Calculated properties

MgHg2Cl6 (C2/m) by PET-MAD-S 1.6+D3(BJ) (machine-learned potential) → formation energy -1.27 eV per atom
Ca2LaInN (P4/mmm) by HSE06 → theoretical band gap 0.00 eV
ZrZn6 (Fm-3m) by MS-PBEl → volume 18.2 Å³ per atom
Pd3AgCu2 (P-3m1) by r²SCAN-L (remark: doubtful: it includes the strain energy of another functional's geometry) → formation energy -0.07 eV per atom
half-Heusler ZrRhBi by TASK → hole mass (harmonic mean over directions) 0.290 m_e
CsKAg2ZrS4 (P2) by SCAN+rVV10 → electron effective mass 0.41 electron masses
wolframite-type ScTaO4, under biaxial strain of -0.75% in the (010) plane by HSE06 → lowest optical phonon at the zone centre (negative if imaginary) 119.1 cm⁻¹
Hg2PbGeP4 (I-4) by OFR2 → formation energy 0.09 eV per atom
Ba2H3Br (P-3m1), +4.5% shear strain between [11-20] and [1-100] by r2SCAN → theoretical band gap 2.64 eV
Ba2MgSe2Cl2 (I4/mmm) by PET-OMAD-S (machine-learned potential) (remark: without LO-TO splitting) → highest zone-center phonon 304 cm⁻¹
HfNi5 (Cmmm), under biaxial strain of +3% in the (100) plane by r2SCAN (remark: without LO-TO splitting) → highest zone-center phonon 253 cm⁻¹
Si2Ge3C (Imm2) by PBEsol → density of states within about 0.4 eV of the Fermi level 0.063 states/eV per atom, shear modulus (Hill average) 69.27 GPa, Young's modulus (Hill average) 168.8 GPa, highest zone-centre vibration of the computed cell 644.2 cm⁻¹, energy of mixing from Si5C and Ge5C in the Imm2 structure 71.91 meV/atom, Poisson's ratio (Hill average) 0.218